C12H10O4PbS2 (C2/c, #15); r2SCAN+rVV10 shifted to the HSE06 gap; theoretical E_onset − E_g: 0.03 eV; optical absorption edge at 10 μm⁻¹ (direct transitions only): 2.61 eV; α_direct at λ = 589 nm: 0.00 per μm; ideal solar conversion efficiency of a 0.5 micron thick PV cell without phonon-assisted absorption: 11.7 %
Sr2YWO6 (P21/c, #14); r2SCAN+U shifted to the HSE06 gap; theoretical E_onset − E_g: 0.56 eV; optical absorption edge at 10 μm⁻¹ (direct transitions only): 1.72 eV; α_direct at λ = 589 nm: 0.30 per μm; ideal solar conversion efficiency of a 0.5 micron thick PV cell without phonon-assisted absorption: 10.5 %
C11H11IN2O2 (P-1); r2SCAN+rVV10 shifted to the HSE06 gap; theoretical E_onset − E_g: 0.05 eV; optical absorption edge at 10 μm⁻¹ (direct transitions only): 2.81 eV; α_direct at λ = 589 nm: 0.00 per μm; ideal solar conversion efficiency of a 0.5 micron thick PV cell without phonon-assisted absorption: 7.7 %
K2S5 (P212121, #19); r2SCAN+rVV10 shifted to the HSE06 gap; theoretical E_onset − E_g: 0.13 eV; optical absorption edge at 10 μm⁻¹ (direct transitions only): 3.03 eV; α_direct at λ = 589 nm: 0.00 per μm; ideal solar conversion efficiency of a 0.5 micron thick PV cell without phonon-assisted absorption: 6.9 %
Pb3Se2At2 (C2/m, #12); r2SCAN+rVV10 shifted to the HSE06 gap; theoretical E_onset − E_g: 0.18 eV; optical absorption edge at 10 μm⁻¹ (direct transitions only): 2.41 eV; α_direct at λ = 589 nm: 3.2 per μm; ideal solar conversion efficiency of a 0.5 micron thick PV cell without phonon-assisted absorption: 25.8 %
Y4RuCl4 (C2/c, #15); r2SCAN+rVV10 shifted to the HSE06 gap; theoretical E_onset − E_g: 0.21 eV; optical absorption edge at 10 μm⁻¹ (direct transitions only): 1.56 eV; α_direct at λ = 589 nm: 32 per μm; ideal solar conversion efficiency of a 0.5 micron thick PV cell without phonon-assisted absorption: 27.0 %
Ba2NpSnS6 (P21/c, #14); r2SCAN+rVV10 shifted to the HSE06 gap; theoretical E_onset − E_g: 0.28 eV; optical absorption edge at 10 μm⁻¹ (direct transitions only): 2.26 eV; α_direct at λ = 589 nm: 0.68 per μm; ideal solar conversion efficiency of a 0.5 micron thick PV cell without phonon-assisted absorption: 17.8 %
K2CeUN4 (P2/m, #10); r2SCAN shifted to the HSE06 gap + spin-orbit coupling; theoretical E_onset − E_g: 0.44 eV; optical absorption edge at 10 μm⁻¹ (direct transitions only): 3.25 eV; α_direct at λ = 589 nm: 0.00 per μm; ideal solar conversion efficiency of a 0.5 micron thick PV cell without phonon-assisted absorption: 5.7 %
Bi4HgS7 (Cm, #8); r2SCAN shifted to the HSE06 gap + spin-orbit coupling; theoretical E_onset − E_g: 0.43 eV; optical absorption edge at 10 μm⁻¹ (direct transitions only): 1.84 eV; α_direct at λ = 589 nm: 22 per μm; ideal solar conversion efficiency of a 0.5 micron thick PV cell without phonon-assisted absorption: 20.9 %
SnV3O8 (P1, #1); r2SCAN+U shifted to the HSE06 gap; theoretical E_onset − E_g: 0.14 eV; optical absorption edge at 10 μm⁻¹ (direct transitions only): 2.43 eV; α_direct at λ = 589 nm: 0.00 per μm; ideal solar conversion efficiency of a 0.5 micron thick PV cell without phonon-assisted absorption: 13.9 %
Ba2InTiSe5 (Cmc21); r2SCAN+rVV10 shifted to the HSE06 gap; theoretical E_onset − E_g: 0.12 eV; optical absorption edge at 10 μm⁻¹ (direct transitions only): 3.18 eV; α_direct at λ = 589 nm: 0.88 per μm; ideal solar conversion efficiency of a 0.5 micron thick PV cell without phonon-assisted absorption: 18.3 %
CrGeVO6 (P42nm); r2SCAN+U shifted to the HSE06 gap; theoretical E_onset − E_g: 0.03 eV; optical absorption edge at 10 μm⁻¹ (direct transitions only): 2.31 eV; α_direct at λ = 589 nm: 3.3 per μm; ideal solar conversion efficiency of a 0.5 micron thick PV cell without phonon-assisted absorption: 21.0 %